We ran DFT-r2SCAN on HoAuAl in Pnma and found that its mean atomic volume is 20.4 A^3/atom.

When Sr2Cu2In3 in C2/m is calculated with DFT-r2SCAN, the ε<sub>2</sub> at 0.5 eV excluding the intraband (Drude) term is 60, the ε<sub>2</sub> at 0.75 eV excluding the intraband (Drude) term is 37, the ε<sub>2</sub> at 1 eV excluding the intraband (Drude) term is 30, the ε<sub>2</sub> at 1.25 eV excluding the intraband (Drude) term is 26, the ε<sub>2</sub> at 1.5 eV excluding the intraband (Drude) term is 28 and the ε<sub>2</sub> at 2 eV excluding the intraband (Drude) term is 16.

When FeAu<sub>3</sub> in P4/mmm is calculated with DFT-r2SCAN, the ε<sub>2</sub> at 3 eV excluding the intraband (Drude) term is 8.6 and the ε<sub>2</sub> at 5 eV excluding the intraband (Drude) term is 6.0.

We ran DFT-r2SCAN on BaMg<sub>6</sub>Zn<sub>3</sub> in P2<sub>1</sub>/m and found that its Ba 5d PDOS at E<sub>F</sub> (states/eV/Ba atom) is 1.14 and its Zn 3d PDOS at E<sub>F</sub> (states/eV/Zn atom) is 0.005.